Simulation summary

compound	symmetry	system	functional	remark	result
ZrTe	P63mc	-	WC	doubtful: it includes the strain energy of another functional's geometry	ΔE (vs. P-6m2 phase) 604.5 meV per atom
Rh8Ge	I4/mmm	+1.5% biaxial strain in the (110) plane	CHGNet 0.3.0 (machine-learned potential)	-	average volume per atom 14.4 Å³ per atom